Crystal, Symmetry, Method, Remark, Computed band gap [eV]
sodium neodymium dysprosium telluride Na3Nd2DyTe6, C2/m, HSE06, 4f levels left out, 1.72
Pb2InUS6, R3, HSE06, -, 1.96
Zr-Co-Ag compound Zr4CoAg, P4/mmm, r2SCAN, -, 0.00
SnSb6Te10, R-3m, HSE06, -, 0.40
Y6SnTe3S2, C2/m, HSE06, -, 0.00
BaSr(CN2)Cl2, Cm, r2SCAN, -, 4.53
K2VO2F3, Pnma, HSE06, -, 4.80
SrCoSbO5, C2/c, r2SCAN+U, -, 1.66